DFT results

La4MnOS6 (space group P63mc, hexagonal), neutral v_S defect (5-fold site), 24-atom cell
functional: LDA+U
remark: not the ground state
total magnetic moment per cell: 10 μB
max. atomic spin moment m_s: 4.477 μB

Lu5Si3 (space group P63/mcm)
functional: PBEsol
DOS within ~0.4 eV of E_F: 0.548 states/eV per atom

NbSnS2Se2 (space group P-3m1), Fe substituting for Sn, 1 in 4
functional: rVV10
ΔE_sub: 0.19 eV

Mg2Pd4SnY (space group R-3m, rhombohedral), neutral v_Y defect, 32-atom cell, from the pure elements
functional: r2SCAN
energy of formation: 3.10 eV